PET-OMAD-S (machine-learned potential) run on Cu3CTe (space group Pmmm, No. 47) finished: formation enthalpy = 0.52 eV per atom
PBE run on GaPb (space group Pm-3m, No. 221) finished: formation enthalpy = 0.06 eV per atom
r2SCAN run on Nb3AsP2 (space group Cm, No. 8), Cm order with 50% unlike pairs (remark: doubtful: it includes the strain energy of another functional's geometry) finished: formation enthalpy = -0.96 eV per atom
r2SCAN+rVV10 run on MoSnTe4 (space group P3m1, No. 156) finished: formation enthalpy = -0.02 eV per atom
PBEsol run on HgNa4P2 (space group R-3m, No. 166) finished: formation enthalpy = -0.34 eV per atom
r2SCAN run on ordered TaAs0.5P0.5 (space group P-6m2, No. 187) finished: formation enthalpy = -0.82 eV per atom
PET-OMat-S (machine-learned potential) run on Al2Co (space group Fddd, No. 70) finished: formation enthalpy = -0.42 eV per atom
r2SCAN run on ordered ZnS0.5Se0.5 (space group R3m, No. 160) finished: formation enthalpy = -0.90 eV per atom
r2SCAN run on SnWS4 (space group Cmmm, No. 65) (remark: doubtful: it includes the strain energy of another functional's geometry) finished: formation enthalpy = -0.32 eV per atom
PBEsol run on GaGe2BiSe5 (space group P3m1, No. 156) (remark: doubtful: it includes the strain energy of another functional's geometry) finished: formation enthalpy = -0.33 eV per atom
PBE run on Fe3Nd3Sb7 (space group P6_3/m, No. 176) finished: formation enthalpy = -0.56 eV per atom
r2SCAN+rVV10+SOC run on ordered In0.25Ga0.75Se (space group P3m1, No. 156) finished: formation enthalpy = -0.65 eV per atom
LDA run on SiSI2 (space group C2/m) (remark: doubtful: it includes the strain energy of another functional's geometry) finished: formation enthalpy = -0.26 eV per atom
PET-OMat-S (machine-learned potential) run on NiTi3Si4 (space group Pm, No. 6) finished: formation enthalpy = -0.54 eV per atom
PBE run on NiFe2Mn (space group P4mm, No. 99) finished: formation enthalpy = 0.06 eV per atom
RPBE run on C5Si7 (space group Cm, No. 8) (remark: doubtful: it includes the strain energy of another functional's geometry) finished: formation enthalpy = 0.48 eV per atom
rev-vdW-DF2 run on PbCdS2 (space group Cm) finished: formation enthalpy = -0.50 eV per atom
optB88-vdW run on AlPtRhFe (space group Pmmm, No. 47) finished: formation enthalpy = -0.56 eV per atom
MACE-MPA-0+D3(BJ) (machine-learned potential) run on Al2GaInS6 (space group R3, No. 146) finished: formation enthalpy = -0.89 eV per atom
r2SCAN run on NaVS2 (space group P-3m1) (remark: doubtful: it includes the strain energy of another functional's geometry) finished: formation enthalpy = -1.33 eV per atom
revTPSS run on Al2Cu5Ag (space group R-3m, No. 166) (remark: doubtful: it includes the strain energy of another functional's geometry) finished: formation enthalpy = -0.12 eV per atom
LDA run on Si3CGe2 (space group P3m1) (remark: doubtful: it includes the strain energy of another functional's geometry) finished: formation enthalpy = 0.33 eV per atom
MACE-MPA-0 (machine-learned potential) run on Hf2ZrSnO8 (space group Pmm2) finished: formation enthalpy = -3.12 eV per atom
revPBE run on PbLi2Si (space group P6_3/mmc, No. 194) finished: formation enthalpy = 0.11 eV per atom